Simulation summary

Formula  Case  Method  Computed band gap [eV]
Cs₃K₂AuAs₂  (112̄0)-oriented slab, ≈9-Å-thick layer with the outermost Au substituted by Cu, indices in the ordered crystal's lattice basis  r²SCAN  0.32